Task: estimate the PW91 result for Ga-I.
Answer: DOS near EF (about ±0.2 eV) 0.205 states/eV per atom

Task: estimate the rVV10 result for Hg2SSe in P4/mmm.
Answer: DOS near EF (about ±0.2 eV) 0.517 states/eV per atom, mean Fermi speed 5.287 10⁵ m/s and ΔE relative to Amm2 -81.50 meV/atom

Task: estimate the MS2 result for HfTi3Si4 in Pm.
Answer: DOS near EF (about ±0.2 eV) 0.274 states/eV per atom

Q: What does PBEsol give for CuAl in P-6m2?
A: The DOS near EF (about ±0.2 eV) is 0.245 states/eV per atom and the mean Fermi speed is 8.507 10⁵ m/s.

Task: estimate the WC result for Ti2TaMoRu4 in P4/mmm.
Answer: DOS near EF (about ±0.2 eV) 1.128 states/eV per atom

Q: What does PBEsol give for TaNbN2 in P-6m2 (ε_biax = +3% in the (11-20) plane)?
A: The DOS near EF (about ±0.2 eV) is 0.189 states/eV per atom and the mean Fermi speed is 3.968 10⁵ m/s.

Task: estimate the PBE result for Ni2TlSe2 in I4/mmm.
Answer: DOS near EF (about ±0.2 eV) 0.931 states/eV per atom

Q: What does PBE give for ZrV3Si2Ge2 in Pm?
A: The DOS near EF (about ±0.2 eV) is 0.842 states/eV per atom.

Task: estimate the PBEsol result for FeCoPd in Imm2.
Answer: DOS near EF (about ±0.2 eV) 1.091 states/eV per atom, mean Fermi speed 2.514 10⁵ m/s, spin polarization P close to the Fermi level -74.25 %, largest atomic spin magnetic moment 2.751 μB, orientationally averaged unscreened plasma frequency 5.728 eV and direction-averaged resistivity scaling figure of merit (ρ0λ) 8.006 10⁻¹⁶ Ω m²

Q: What does PBE give for PtPdNi2Ge4 in Pm (ε_biax = -1.2% in the (001) plane)?
A: The DOS near EF (about ±0.2 eV) is 0.282 states/eV per atom.

Q: What does PBEsol give for TiNbSiGe in Pmmm (+3% uniaxial deformation along [001])?
A: The DOS near EF (about ±0.2 eV) is 0.581 states/eV per atom, the E_strained − E_unstrained is 6.005 meV/atom and the longitudinal stress in uniaxial tension (+) or compression (−) is 4.070 GPa.

Task: estimate the PBEsol result for MnPtNi2 in R-3m (remark: not the ground state; doubtful).
Answer: DOS near EF (about ±0.2 eV) 1.493 states/eV per atom

Q: What does PBE give for Pt2Cu3 in R-3m (ε_biax = +2% in the (11-20) plane)?
A: The DOS near EF (about ±0.2 eV) is 0.497 states/eV per atom and the E_strained − E_unstrained is 9.109 meV/atom.

Task: estimate the PBE result for IrNiGe2 in Pmn21 (ε_biax = +3% in the (001) plane).
Answer: DOS near EF (about ±0.2 eV) 0.274 states/eV per atom, E_strained − E_unstrained 18.82 meV/atom and mean in-plane stress σ∥ (positive = tensile) 6.377 GPa

Task: estimate the r2SCAN result for InGa3Sb3As in P3m1.
Answer: DOS near EF (about ±0.2 eV) 0.045 states/eV per atom

Q: What does PW91 give for cubic perovskite SrNbO3 in Pm-3m (remark: doubtful)?
A: The DOS near EF (about ±0.2 eV) is 0.236 states/eV per atom.

Task: estimate the BLYP result for TaTi3Si2Ge2 in Pmmm.
Answer: DOS near EF (about ±0.2 eV) 0.610 states/eV per atom

Q: What does PBE give for InGaNAs in P3m1 (+3% uniaxial deformation along [0001])?
A: The DOS near EF (about ±0.2 eV) is 0.123 states/eV per atom.

Task: estimate the AM05 result for RuSi2 in I4/mmm (lattice parameters set to RuAl2 values).
Answer: DOS near EF (about ±0.2 eV) 0.765 states/eV per atom and mean Fermi speed 4.501 10⁵ m/s

Q: What does PBEsol give for IrPtAl2 in P4/mmm ((001)-plane biaxial strain: +3%, cell clamped out of plane)?
A: The DOS near EF (about ±0.2 eV) is 0.277 states/eV per atom and the mean Fermi speed is 7.523 10⁵ m/s.

Q: What does PBEsol+SOC give for SiGe in P63/mmc?
A: The DOS near EF (about ±0.2 eV) is 0.362 states/eV per atom and the mean Fermi speed is 11.16 10⁵ m/s.

Q: What does LDA (VWN) give for AuMn2NiO4 in Pmmm?
A: The DOS near EF (about ±0.2 eV) is 0.499 states/eV per atom, the spin polarization P close to the Fermi level is 17.08 % and the largest atomic spin magnetic moment is 3.994 μB.

Q: What does LAK give for ZrTi2N3 in Immm?
A: The DOS near EF (about ±0.2 eV) is 0.394 states/eV per atom.

Q: What does PBE give for TlCrS2 in R3m?
A: The DOS near EF (about ±0.2 eV) is 0.399 states/eV per atom, the mean Fermi speed is 2.622 10⁵ m/s, the spin polarization P close to the Fermi level is 52.39 % and the largest atomic spin magnetic moment is 2.813 μB.